HfCrRuAl (space group F-43m) was studied in LAK, where its calculated widest gap near the Fermi level equals 0.396 eV and its calculated gap between filled and empty levels equals 0.396 eV. silver tetracyanoborate (space group P-43m) was studied in optB88-vdW, where its calculated widest gap near the Fermi level equals 4.211 eV and its calculated gap between filled and empty levels equals 4.211 eV. Within WC, antiferroelectric lead(II) zirconate is found to have a calculated widest gap near the Fermi level of 2.803 eV and a calculated gap between filled and empty levels of 2.803 eV. Within HSE06, the point defect O_i[0] in SnGe6STe6 (space group Cm) (42-atom supercell) is found to have a calculated widest gap near the Fermi level of 0.569 eV and a calculated gap between filled and empty levels of 0.030 eV. The point defect Ga_Cd (next to 4 S) in CdZn3S3Se (space group P3m1) (1/8 substitution) was studied in HSE06, where its calculated widest gap near the Fermi level equals 1.089 eV and its calculated gap between filled and empty levels equals 0.000 eV. Pb substituting for Sn (site 1 of 3) in Sn3GeSi6 (space group Cm) (1 in 9) was studied in GW (G0W0@r2SCAN), where its calculated widest gap near the Fermi level equals 0.564 eV and its calculated gap between filled and empty levels equals 0.564 eV. Within HSE06, Ga6PAs5 (space group Pm) is found to have a calculated widest gap near the Fermi level of 1.597 eV and a calculated gap between filled and empty levels of 1.597 eV. Within DD-RSH-CAM, CsYIn2Cl6 (space group R3) is found to have a calculated widest gap near the Fermi level of 5.107 eV and a calculated gap between filled and empty levels of 5.107 eV. Within r2SCAN+rVV10, Cd substituting for Zn in KLiZnO2 (space group C2/m) (1 in 6) is found to have a calculated widest gap near the Fermi level of 2.631 eV and a calculated gap between filled and empty levels of 2.631 eV. Cd3Zn5Te8 (space group Pmm2) was studied in HSE06, where its calculated widest gap near the Fermi level equals 1.836 eV and its calculated gap between filled and empty levels equals 1.836 eV. A neutral Ge vacancy (site 1 of 4) in Ba3Ge4 (space group Cmmm) (28-atom cell) was studied in HSE06, where its calculated widest gap near the Fermi level equals 0.341 eV and its calculated gap between filled and empty levels equals 0.341 eV. Within HSE06+D3(BJ), the point defect Sn_In (site 4 of 6) in In3GaSe2S2 (space group P3m1) (1/18 substitution) is found to have a calculated widest gap near the Fermi level of 0.913 eV, a calculated gap between filled and empty levels of 0.038 eV and a largest spin moment on one atom of 0.155 μB. Within DD-RSH-CAM, Zr6CoCl15 (space group Im-3m) (remark: doubtful: the cells may be in different spin or electronic states, so their differences needn't come from the stated change) is found to have a calculated widest gap near the Fermi level of 2.413 eV and a calculated gap between filled and empty levels of 2.413 eV. Within MGGAC, the point defect V_B[0] (next to 2 As and 2 P) in B4PAs2Sb (space group Pmm2) (64-atom supercell) is found to have a calculated widest gap near the Fermi level of 0.888 eV and a calculated gap between filled and empty levels of 0.000 eV. Within BEEF-vdW, the point defect Al_Si (site 1 of 3) in Ge7Si3 (space group Cm) (1/9 substitution) is found to have a calculated widest gap near the Fermi level of 0.518 eV and a calculated gap between filled and empty levels of 0.000 eV. The point defect In_Ga (site 2 of 2) in Ga3Al2As5 (space group Cm) (1/9 substitution) was studied in SCAN+rVV10, where its calculated widest gap near the Fermi level equals 1.211 eV and its calculated gap between filled and empty levels equals 1.211 eV. Experiment gives Al0.40Ga0.60As (alloy, F-43m) a band gap of 1.92 eV (film, 296 K, band-edge photoluminescence peak energy, composition by AES). The point defect Sb_As in In4P3As (space group Pmm2) (1/4 substitution) was studied in r2SCAN+SOC, where its calculated widest gap near the Fermi level equals 0.596 eV and its calculated gap between filled and empty levels equals 0.596 eV. The point defect He_i[0] in vanadium dibromide (space group P-3m1) (27-atom supercell) was studied in HISS (remark: not the ground state), where its calculated widest gap near the Fermi level equals 4.905 eV, its calculated gap between filled and empty levels equals 4.905 eV, its net spin moment of the cell equals 27 μB and its largest spin moment on one atom equals 2.751 μB. Within N12, the point defect P_Se in Y2CdSe4 (space group I41/amd) (1/16 substitution) is found to have a calculated widest gap near the Fermi level of 0.392 eV and a calculated gap between filled and empty levels of 0.000 eV. GaAl6P4As3 (space group Imm2) was studied in PBE0-1/3, where its calculated widest gap near the Fermi level equals 2.934 eV and its calculated gap between filled and empty levels equals 2.934 eV. Within DSH, the point defect H_i[0] in K2LiBO3 (space group C2) (28-atom supercell) is found to have a calculated widest gap near the Fermi level of 4.423 eV, a calculated gap between filled and empty levels of 2.995 eV, a net spin moment of the cell of 1 μB and a largest spin moment on one atom of 0.157 μB. Within HISS, the point defect Co_Cu in YCuSnS3 (space group Ama2) (1/6 substitution) is found to have a calculated widest gap near the Fermi level of 2.115 eV, a calculated gap between filled and empty levels of 2.115 eV, a net spin moment of the cell of 2 μB and a largest spin moment on one atom of 1.852 μB. Within WC, Zn6S3SeTe2 (space group Cm) is found to have a calculated widest gap near the Fermi level of 0.734 eV and a calculated gap between filled and empty levels of 0.734 eV. Within RS-DDH, N substituting for O (site 1 of 3) in CaHfGeO5 (space group C2/c) (1 in 20) is found to have a calculated widest gap near the Fermi level of 4.071 eV, a calculated gap between filled and empty levels of 4.071 eV, a net spin moment of the cell of 1 μB and a largest spin moment on one atom of 0.715 μB. Cs4Au2AsSb (space group Amm2) was studied in r2SCAN+SOC, where its calculated widest gap near the Fermi level equals 1.171 eV and its calculated gap between filled and empty levels equals 1.171 eV. The point defect V_Hg[0] (next to 1 Se and 3 Te) in Hg2Zn2SeTe3 (space group P3m1) (32-atom supercell) was studied in HSE06, where its calculated widest gap near the Fermi level equals 0.598 eV and its calculated gap between filled and empty levels equals 0.000 eV. Within HSE06, the point defect S_Cl in Cs2CdSnCl6 (space group Fm-3m) (1/18 substitution) (remark: doubtful: a missing or small moment may come from starting with too little spin, or none) is found to have a calculated widest gap near the Fermi level of 1.712 eV and a calculated gap between filled and empty levels of 0.000 eV. Within HSE06, the point defect La_Y in YSnF7 (space group P21) (1/4 substitution) is found to have a calculated widest gap near the Fermi level of 7.479 eV and a calculated gap between filled and empty levels of 7.479 eV. A neutral In vacancy (6-fold site) in CdZnIn4O8 (space group C2/m) (28-atom cell) was studied in HSE06, where its calculated widest gap near the Fermi level equals 0.456 eV, its calculated gap between filled and empty levels equals 0.000 eV, its net spin moment of the cell equals 3 μB and its largest spin moment on one atom equals 0.587 μB. Within DD-r2SCANH+SOC, InGaAl2N4 (space group Amm2) is found to have a calculated widest gap near the Fermi level of 3.522 eV and a calculated gap between filled and empty levels of 3.522 eV. The point defect He_i[0] in Ag2AlAsS4 (space group P1) (32-atom supercell) was studied in HSE06, where its calculated widest gap near the Fermi level equals 2.249 eV and its calculated gap between filled and empty levels equals 2.249 eV. The point defect Mg_Zn[0] (site 1 of 2) in MgZnO2 (space group P-421m) (32-atom supercell) was studied in B3LYP, where its calculated widest gap near the Fermi level equals 4.120 eV and its calculated gap between filled and empty levels equals 4.120 eV. In experiments on Mg0.5Zn0.5O (alloy), the band gap is 4.5 eV (film).